PET-OMAD-S (machine-learned potential) gives YAlN2 (C2/m, no. 12) a lowest optical phonon at the zone centre (negative if imaginary) of 151.7 cm⁻¹.
r2SCAN+D3(BJ) gives Sc3InAl2N6 (Cm, no. 8) (+1.5% equibiaxial strain in (001)) a mean electronic relative permittivity of 7.563 and a long-wavelength refractive index (mean over directions) of 2.750.
PBE+D3(BJ) predicts that Mo2TeS3 (Cm, no. 8) ([001] axis strained uniaxially by +1%) has an electron effective mass of 0.59 electron masses.
HSE06 predicts that Ba2ZnSeO6 (Fm-3m, no. 225) (in the unit cell of Ba2ZnTeO6) has a calculated smallest direct gap of 0.411 eV.